Task: estimate the HSE06 result for Rb₂AlOHF₅ (space group P2, monoclinic).
Answer: calculated lowest direct bandgap 7.22 eV

Q: What does r2SCAN give for the (210) surface of LiSc3C (space group Pm-3m)?
A: The specific surface energy is 1.30 J m-2.

Task: estimate the r²SCAN+rVV10 result for NF3 (space group I23).
Answer: cell volume per atom 16.3 Å3/atom

Q: What does r²SCAN+rVV10 give for GeNb₂Te₄ (space group P-1, triclinic)?
A: The compression modulus is 39 GPa.